With r2SCAN+rVV10, we obtain for Rb3Bi2ScSe6 [C2/m] an effective mass of electrons along the crystallographic a axis of 0.33 m₀, an electron effective mass along b of 0.36 m₀ and an effective mass of electrons along the ab-plane normal of 7.5 m₀. Calculations on CsMnSeBr6 [P1] with r2SCAN+U+rVV10 yield an electron mass 5° off the [101] direction of 0.36 m₀, an electron mass 7° off the [110] direction of 9.5 m₀ and an electron mass 9° off the [1−1−1] direction of 33 m₀. Calculations on Ra4CaCu2O6(CO3) [Amm2] with r2SCAN meta-GGA (remark: Its Cu is formally divalent, but has no moment here. Opposed spins weren't tried, and may lie lower and have a far wider gap, so this state and its values may be false) yield an electron effective mass along b of 0.71 m₀ and an electron effective mass along the c axis of 0.75 m₀. With r2SCAN+rVV10, we obtain for K4CaBr6 [R-3c] an electron effective mass in the ab plane of 0.40 m₀ and an electron effective mass along the c axis of 0.36 m₀. With r2SCAN meta-GGA, we obtain for SrYAgS3 [Cmcm] an effective mass of electrons along the crystallographic a axis of 0.47 m₀, an electron effective mass along b of 1.1 m₀ and an electron effective mass along the c axis of 1.3 m₀. With r2SCAN+rVV10, we obtain for CsLiSnCl6 [P312] an electron effective mass in the ab plane of 1.8 m₀ and an electron effective mass along the c axis of 1.3 m₀. With r2SCAN+rVV10, we obtain for KSrI2Br [Cmcm] an effective mass of electrons along the crystallographic a axis of 0.36 m₀, an electron effective mass along b of 0.72 m₀ and an electron effective mass along the c axis of 1.5 m₀. Calculations on Ca2InVO6 [P2_1/c] with r2SCAN meta-GGA yield an electron effective mass along b of 2.3 m₀, a me* at 6° from c of 2.8 m₀ and a me* at 6° from the (100) plane normal of 7.3 m₀.